compound, space group, system, theory, remark, result, experimental value
NaCl-type scandium monosulfide, -, "(110) face, 10.9 Å film", r²SCAN, -, density of states within about 0.2 eV of the Fermi level 0.446 states/eV per atom, -
palladium (Pd), -, "(110) face, 9.6 Å film", LDA, -, surface energy 2.32 J/m2, "Pd (fcc, Fm-3m): mean surface energy 2.1 J/m²"
Ti5Al2C3, #166, "Hf_Ti (site 1 of 3), 1 in 20", LDA, -, density of states within about 0.4 eV of the Fermi level 0.350 states/eV per atom, -
CuPt-ordered GaP0.5As0.5, -, "(11-20) face, 11.8 Å film", r²SCAN, -, mean distance to the nearest neighbour 2.366 Å; distance between the film's outermost nuclei 10.48 Å; shortest distance between two atoms 2.318 Å, -
θ-TaN, P-6m2, "(11-20) surface, 13.2 Å film", LDA, -, work function 4.69 eV, "TaN (phase not stated): work function 4.3 eV (film, approximate, gate metal)"
RuNiSi4, #166, -, PBEsol, -, density of states within about 0.2 eV of the Fermi level 0.348 states/eV per atom, -
Ga2NAs, P3m1, "neutral N vacancy, 36-atom cell, from the pure elements", PET-OMat-S (machine-learned potential), doubtful: a label or description may not fit the structure that was computed, formation energy 0.55 eV, -
yttrium tantalate (YTaO4), #4, "(100) face, 15.3 Å film", HSE06@PBE, -, ionization potential 7.98 eV, -
ordered Ge0.3Si0.7, #8, "Cu_i^0, 30-atom cell", PBE, -, calculated gap between filled and empty levels 0.000 eV, -
Nb4N5, I4/m, "(001) surface, 8.6 Å film", PBE, -, density of states within about 0.2 eV of the Fermi level 0.386 states/eV per atom, -
4H-tin(IV) sulfide, -, "sheet, 2 layers", HSE06+D3(BJ), -, ionization potential 7.30 eV, "SnS2 (P-3m1): ionisation energy 6.44 eV (single crystal, 300 K, slight surface contamination, possible band bending, XPS)"
β-germanium(IV) nitride, #176, "O_N (site 1 of 2), 12.5% O", r²SCAN, -, calculated widest gap near the Fermi level 1.434 eV; calculated gap between filled and empty levels 0.000 eV, -
LaAgAl3, I4mm, "(100) surface, 10.9 Å film", r2SCAN+SOC, -, work function 3.98 eV, -
Cd2P3, #12, -, PBE+D3, -, density of states within about 0.4 eV of the Fermi level 0.294 states/eV per atom, -
CaLa2RuO6, #148, "Ga_Ru, 1 in 4", PBE, -, net spin moment of the cell 7.001 μB; largest spin moment on one atom 1.632 μB, -
In2AlAs3, Imm2, "(010) surface, 12.6 Å film", WC, -, ionization potential 4.93 eV, -
fcc tin, -, "(111) face, 8.2 Å film", PBEsol, -, work function 3.72 eV, "Sn (β (white), I41/amd): work function 4.42 eV (photoelectric)"
ScAlGaN3, #15, -, PET-OMAD-S (machine-learned potential), -, volume 9.7 Å³/atom, -
niobium phosphide (NbP), #109, "(100) face, 5.0 Å film", rev-vdW-DF2, -, work function 4.71 eV, -
Ga2AlAs2Sb, #8, "(010) face, 6.3 Å film", PBEsol+D3, -, calculated band gap 0.21 eV, -
tetragonal BaZn2As2, -, "(101) face, 11.7 Å film", r²SCAN, -, ionization potential 4.64 eV, -
R8 Ge, R-3, "(11-20) surface, 7.5 Å film, hydrogen-capped", PBE, -, distance between the film's outermost nuclei other than H 6.962 Å; shortest distance between two atoms other than H 2.435 Å, -
SiSn, Pmma, "(001) surface, 12.2 Å film, hydrogen-capped", HSE06, -, calculated smallest direct gap 0.995 eV, -
TiSiGe, #13, "(001) face, 6.0 Å film", SevenNet-0 (machine-learned potential), -, surface energy 1.04 J/m2, -